{"formula": "amorphous phase of In-Ga-Zn-O with 2:3:1 cation stoichiometry", "case": "O atom (bonded to 1 In, 2 Ga and 1 Zn; 2.72 Å from the defect) at an O vacancy (charge 0; the missing O was bonded to 3 In; nearest metals In at 1.8 Å, In at 2.0 Å, In at 2.5 Å, Zn at 3.4 Å and Ga at 3.5 Å)", "xc": "HSE06 on r2SCAN geometries", "remark": "such values missed their lab check; a learned potential made the glass", "NQCC C_Q for ¹⁷O [MHz]": 2.14}